Calculated properties

According to DFT-PBEsol, the lanthanum copper vanadium sulfide La2CuVS6 in #225 has a V/N of 19.3 A^3/atom.
According to DFT (LDA), intermetallic Ag2CuSn in #187 (at 8 GPa) has a V/N of 16.0 A^3/atom.
According to DFT-PBE, the yttrium hafnium oxide Y2HfO5 in #63 has a V/N of 15.7 A^3/atom.
At the GFN1-xTB (tight binding) level, Ti2W2S3Se5 in #156 shows a V/N of 17.9 A^3/atom.